* AlIr₃Ca₂Si₄ [P4̄m2, no. 115]: DFT-r2SCAN K0 141 GPa
* C12H16NiS8 [P1]: r2SCAN+rVV10 hole effective mass at 15° from the c* axis 0.22 m₀, mh* (14° from a) 1.6 m₀, hole effective mass mh* at 19° from [010] 4.5 m₀
* Al₆RhRu₅ [Cmmm, no. 65]: DFT-r2SCAN bare conduction-electron plasma energy Ep 6.53 eV, unscreened plasma energy (minimum over polarisation directions) 6.20 eV, lowest volume plasmon energy Ep 23.23 eV, plasmonic quality factor −ε1/ε2 at 633 nm 0.45, total solar absorptance of an opaque surface 34 %, visible light transmittance of a 10 nm film 56 %
* As2Te5 [C2/m]: r2SCAN+rVV10 Re(ε) at 633 nm 13, imaginary permittivity ε″ at 633 nm 24